Calculated properties

Q: What does r2SCAN give for wurtzite GaN containing 41.7 at.% scandium relative to total cations ((0001) film at -1% biaxial strain, one quasi-random Ga28Sc20N48 cell, lowest unconstrained path found for polarization reversal in 48 formula units) (remark: not checked against measurements)?
A: The ferroelectric switching barrier is 76.0 meV per formula unit.

Task: estimate the HSE06 on r2SCAN+rVV10 geometries result for polar orthorhombic (Pca21) HfO2 with Ce on 6.25% of the cation sites ((001) film at +2% biaxial strain, one quasi-random Hf30Ce2O64 cell, uniform polarization reversal with the polar and spacer layers swapping roles) (remark: not checked against measurements; the path passes a structure below both polar states; may be too low, as this method's own top may lie elsewhere).
Answer: ferroelectric switching barrier 10.9 meV per formula unit

Q: What does r2SCAN+rVV10 give for Hf0.5Zr0.5O2:Si (Pca2₁, Si on 6.25% of cation sites) ((001) film at -3% biaxial strain, one quasi-random Hf15Zr15Si2O64 cell, uniform polarization reversal with the polar and spacer layers swapping roles) (remark: not checked against measurements)?
A: The ferroelectric switching barrier is 70.3 meV per formula unit, the energy of the switched state relative to the initial state, with the dopant sites unchanged is 3.0 meV per formula unit and the Psp (half the switching charge along c) is 56.4 μC/cm2.

Task: estimate the r2SCAN result for wurtzite AlN containing 8.33 at.% indium relative to total cations ((0001) film at 0% biaxial strain, one quasi-random Al44In4N48 cell, lowest unconstrained path found for polarization reversal in 48 formula units) (remark: not checked against measurements).
Answer: ferroelectric switching barrier 89.3 meV per formula unit

Q: What does HSE06 on r2SCAN+rVV10 geometries give for polar orthorhombic (Pca21) ZrO2 with Y on 6.25% of the cation sites and compensating vacancies on 1.56% of the O sites ((111) film at -3% biaxial strain, one quasi-random Zr30Y2O63 cell, uniform polarization reversal with oxygen crossing the cation planes, through Pbcm) (remark: not checked against measurements)?
A: The ferroelectric switching barrier is 146.2 meV per formula unit.

Task: estimate the PBEsol result for polar orthorhombic ZrO2 whose cation sites are 12.5% Al and 6.25% Ti, with 3.12% of the O sites vacant to compensate (stress-free, one quasi-random Zr26Al4Ti2O62 cell, lowest unconstrained path found for polarization reversal in 32 formula units) (remark: not checked against measurements).
Answer: ferroelectric switching barrier 4.9 meV per formula unit

Q: What does PBEsol give for wurtzite ZnO containing 50 at.% magnesium relative to total cations ((0001) film at -3% biaxial strain, one quasi-random Zn24Mg24O48 cell, lowest unconstrained path found for polarization reversal in 48 formula units) (remark: not checked against measurements)?
A: The ferroelectric switching barrier is 60.1 meV per formula unit.

Q: What does r2SCAN give for polar orthorhombic (Pca21) HfO2 with Sr on 3.12% of the cation sites and compensating vacancies on 1.56% of the O sites ((111) film at -3% biaxial strain, one quasi-random Hf31SrO63 cell, uniform polarization reversal with oxygen crossing the cation planes, through Pbcm) (remark: not checked against measurements)?
A: The ferroelectric switching barrier is 142.9 meV per formula unit, the energy of the switched state relative to the initial state, with the dopant sites unchanged is -2.4 meV per formula unit and the Psp (half the switching charge along c) is 64.7 μC/cm2.

Task: estimate the HSE06 on r2SCAN+rVV10 geometries result for wurtzite Al0.67Sc0.33N with O on 6.25% of the anion sites and compensating vacancies on 2.08% of the cation sites (stress-free, one quasi-random Al31Sc16N45O3 cell, uniform polarization reversal through the layered hexagonal structure) (remark: not checked against measurements).
Answer: ferroelectric switching barrier 92.3 meV per formula unit

Task: estimate the r2SCAN result for polar orthorhombic (Pca21) Hf0.5Zr0.5O2 with Y on 6.25% of the cation sites and compensating vacancies on 1.56% of the O sites ((111) film at -2% biaxial strain, one quasi-random Hf15Zr15Y2O63 cell, uniform polarization reversal with the polar and spacer layers swapping roles) (remark: not checked against measurements).
Answer: ferroelectric switching barrier 43.4 meV per formula unit, energy of the switched state relative to the initial state, with the dopant sites unchanged 19.6 meV per formula unit and Psp (half the switching charge along c) 50.7 μC/cm2

Q: What does r2SCAN+rVV10 give for ZrO2:Ce (Pca2₁, Ce on 6.25% of cation sites) ((111) film at -1% biaxial strain, one quasi-random Zr30Ce2O64 cell, lowest unconstrained path found for polarization reversal in 32 formula units) (remark: not checked against measurements)?
A: The ferroelectric switching barrier is 26.8 meV per formula unit.

Task: estimate the r2SCAN+rVV10 result for wurtzite Al0.67Sc0.33N with La on 16.7% of the cation sites (stress-free, one quasi-random Al24Sc16La8N48 cell, uniform polarization reversal through the layered hexagonal structure) (remark: not checked against measurements).
Answer: ferroelectric switching barrier 150.9 meV per formula unit, energy of the switched state relative to the initial state, with the dopant sites unchanged 2.8 meV per formula unit and Psp (half the switching charge along c) 95.9 μC/cm2

Q: What does HSE06 on r2SCAN+rVV10 geometries give for polar orthorhombic (Pca21) Hf0.5Zr0.5O2 with Al on 6.25% of the cation sites and compensating vacancies on 1.56% of the O sites ((111) film at +2% biaxial strain, one quasi-random Hf15Zr15Al2O63 cell, uniform polarization reversal through the tetragonal structure) (remark: not checked against measurements; the tetragonal structure is distorted)?
A: The ferroelectric switching barrier is 41.3 meV per formula unit.

Task: estimate the PBEsol result for polar orthorhombic (Pca21) ZrO2 with Ca on 3.12% of the cation sites and compensating vacancies on 1.56% of the O sites ((111) film at -1% biaxial strain, one quasi-random Zr31CaO63 cell, uniform polarization reversal through the tetragonal structure) (remark: not checked against measurements).
Answer: ferroelectric switching barrier 33.5 meV per formula unit, energy of the switched state relative to the initial state, with the dopant sites unchanged 15.7 meV per formula unit and Psp (half the switching charge along c) 51.1 μC/cm2

Task: estimate the LDA result for polar orthorhombic (Pca21) Hf0.5Zr0.5O2 with Mn on 3.12% of the cation sites and compensating vacancies on 1.56% of the O sites (stress-free, one quasi-random Zr16Hf15MnO63 cell, lowest unconstrained path found for polarization reversal in 32 formula units) (remark: not checked against measurements).
Answer: ferroelectric switching barrier 40.7 meV per formula unit

Q: What does LDA give for Pca2₁ Hf0.5Zr0.5O2 with In on 6.25% and Ta on 6.25% of the cation sites (stress-free, one quasi-random Hf14Zr14In2Ta2O64 cell, uniform polarization reversal with the polar and spacer layers swapping roles) (remark: not checked against measurements; another path to the same state is lower)?
A: The ferroelectric switching barrier is 124.5 meV per formula unit.

Task: estimate the LDA result for Pca2₁ ZrO2 with Y on 6.25% and Nb on 6.25% of the cation sites ((001) film at 0% biaxial strain, one quasi-random Zr28Y2Nb2O64 cell, uniform polarization reversal through the tetragonal structure) (remark: not checked against measurements).
Answer: ferroelectric switching barrier 31.0 meV per formula unit, energy of the switched state relative to the initial state, with the dopant sites unchanged -3.2 meV per formula unit and Psp (half the switching charge along c) 56.0 μC/cm2

Task: estimate the HSE06 on r2SCAN+rVV10 geometries result for wurtzite GaN containing 8.33 at.% yttrium relative to total cations ((0001) film at +1% biaxial strain, one quasi-random Ga44Y4N48 cell, lowest unconstrained path found for polarization reversal in 48 formula units) (remark: not checked against measurements).
Answer: ferroelectric switching barrier 88.9 meV per formula unit

Q: What does r2SCAN give for wurtzite AlN with Mg on 25% of the cation sites and Mo on 8.33% of the cation sites (stress-free, one quasi-random Al32Mg12Mo4N48 cell, uniform polarization reversal through the layered hexagonal structure) (remark: not checked against measurements; an electronic state is unsure; a structure wasn't relaxed in its final electronic state; sensitive to the k-mesh or electronic state)?
A: The ferroelectric switching barrier is 110.6 meV per formula unit and the energy of the switched state relative to the initial state, with the dopant sites unchanged is 23.4 meV per formula unit.

Task: estimate the LDA result for wurtzite Al0.67Sc0.33N containing 2.08 at.% boron relative to total cations (stress-free, one quasi-random Al31Sc16BN48 cell, lowest unconstrained path found for polarization reversal in 48 formula units) (remark: not checked against measurements).
Answer: ferroelectric switching barrier 52.4 meV per formula unit

Task: estimate the PBEsol result for polar orthorhombic (Pca21) HfO2 with Y on 12.5% of the cation sites and compensating vacancies on 3.12% of the O sites (stress-free, one quasi-random Hf28Y4O62 cell, uniform polarization reversal through the tetragonal structure) (remark: not checked against measurements).
Answer: ferroelectric switching barrier 35.9 meV per formula unit and energy of the switched state relative to the initial state, with the dopant sites unchanged 32.3 meV per formula unit

Q: What does PBEsol give for wurtzite AlN containing 8.33 at.% lanthanum relative to total cations ((0001) film at 0% biaxial strain, one quasi-random Al44La4N48 cell, lowest unconstrained path found for polarization reversal in 48 formula units) (remark: not checked against measurements)?
A: The ferroelectric switching barrier is 60.0 meV per formula unit.

Q: What does r2SCAN+rVV10 give for Pca2₁ HfO2 with Al on 6.25% and Ta on 6.25% of the cation sites (stress-free, one quasi-random Hf28Al2Ta2O64 cell, uniform polarization reversal with the polar and spacer layers swapping roles) (remark: not checked against measurements)?
A: The ferroelectric switching barrier is 49.8 meV per formula unit, the energy of the switched state relative to the initial state, with the dopant sites unchanged is 9.6 meV per formula unit and the Psp (half the switching charge along c) is 49.1 μC/cm2.

Task: estimate the r2SCAN+rVV10 result for wurtzite AlN containing 4.17 at.% boron relative to total cations ((0001) film at -2% biaxial strain, one quasi-random Al46B2N48 cell, uniform polarization reversal through the layered hexagonal structure) (remark: not checked against measurements).
Answer: ferroelectric switching barrier 576.2 meV per formula unit and energy of the switched state relative to the initial state, with the dopant sites unchanged 0.0 meV per formula unit

Q: What does r2SCAN+rVV10 give for polar orthorhombic (Pca21) HfO2 with Mg on 3.12% of the cation sites and compensating vacancies on 1.56% of the O sites ((111) film at 0% biaxial strain, one quasi-random Hf31MgO63 cell, uniform polarization reversal with the polar and spacer layers swapping roles) (remark: not checked against measurements; another path to the same state is lower)?
A: The ferroelectric switching barrier is 87.9 meV per formula unit.

Q: What does PBEsol give for polar orthorhombic (Pca21) Hf0.5Zr0.5O2 with Mg on 3.12% of the cation sites and compensating vacancies on 1.56% of the O sites (stress-free, one quasi-random Zr16Hf15MgO63 cell, lowest unconstrained path found for polarization reversal in 32 formula units) (remark: not checked against measurements; its saddle is one of uniform reversal)?
A: The ferroelectric switching barrier is 42.7 meV per formula unit.

Q: What does HSE06 on r2SCAN+rVV10 geometries give for wurtzite Al0.83Sc0.17N containing 12.5 at.% yttrium relative to total cations (stress-free, one quasi-random Al34Sc8Y6N48 cell, uniform polarization reversal through the layered hexagonal structure) (remark: not checked against measurements)?
A: The ferroelectric switching barrier is 139.0 meV per formula unit.

Task: estimate the r2SCAN result for wurtzite Ga0.75Sc0.25N containing 4.17 at.% boron relative to total cations (stress-free, one quasi-random Ga34Sc12B2N48 cell, uniform polarization reversal through the layered hexagonal structure) (remark: not checked against measurements).
Answer: ferroelectric switching barrier 259.1 meV per formula unit and energy of the switched state relative to the initial state, with the dopant sites unchanged -0.2 meV per formula unit

Q: What does HSE06 on r2SCAN+rVV10 geometries give for polar orthorhombic (Pca21) HfO2 ((011) film at -2% biaxial strain, uniform polarization reversal through the tetragonal structure) (remark: not checked against measurements)?
A: The ferroelectric switching barrier is 67.1 meV per formula unit.

Task: estimate the r2SCAN+rVV10 result for Hf0.5Zr0.5O2:Ti (Pca2₁, Ti on 6.25% of cation sites) ((001) film at -3% biaxial strain, one quasi-random Hf15Zr15Ti2O64 cell, lowest unconstrained path found for polarization reversal in 32 formula units) (remark: not checked against measurements; the path passes a structure below both polar states).
Answer: ferroelectric switching barrier 26.6 meV per formula unit

Task: estimate the r2SCAN+rVV10 result for polar orthorhombic (Pca21) HfO2 with uncompensated vacancies on 3.12% of the O sites (stress-free, Hf32O62 cell, uniform polarization reversal through the tetragonal structure) (remark: not checked against measurements).
Answer: ferroelectric switching barrier 80.4 meV per formula unit, energy of the switched state relative to the initial state, with the dopant sites unchanged 0.0 meV per formula unit and Psp (half the switching charge along c) 55.3 μC/cm2

Q: What does HSE06 on r2SCAN+rVV10 geometries give for Mg,O-codoped wurtzite GaN with 4.17% of the cation sites occupied by Mg and 4.17% of the anion sites by O (stress-free, one quasi-random Ga46Mg2N46O2 cell, uniform polarization reversal through the layered hexagonal structure) (remark: not checked against measurements)?
A: The ferroelectric switching barrier is 447.0 meV per formula unit.